Computed values

Crystal  Case  Method  Remark  N(E$_{F}$) in cation plane 1 [per eV per cation]  N(E$_{F}$) in cation plane 2 [per eV per cation]  N(E$_{F}$) in cation plane 3 [per eV per cation]  N(E$_{F}$) in cation plane 4 [per eV per cation]  N(E$_{F}$) in cation plane 5 [per eV per cation]  N(E$_{F}$) in cation plane 6 [per eV per cation]
short-circuited Ru(0001)/Pca2_1-ZrO$_{2}$(111)/Ru(0001) heterostructure  6 cation planes thick, hcp Ru strained to fit the film, abrupt single-domain model, polarization counted from cubic fluorite, with 1/2 H added for each outermost cation at its top interface, polarized away from the top interface, planes counted from the interface that the polarization points away from  r2SCAN+rVV10  not checked against measurements  0.015  0.00086  6.5e-05  0.00027  0.0051  0.10
ferroelectric Pca2_1 Hf$_{0.5}$Zr$_{0.5}$O$_{2}$(001) film sandwiched between Ti-terminated TiN(111) electrodes under short-circuit conditions  8 cation planes thick, ordered alloy, rock-salt TiN strained to fit the film, abrupt single-domain model, polarization counted from cubic fluorite, with Ta in place of the metal of the electrode's first plane at its top interface, polarized toward the top interface, planes counted from the interface that the polarization points away from  r2SCAN+rVV10  not checked against measurements  0.19  0.0098  0.0012  0.00010  8.6e-05  0.00085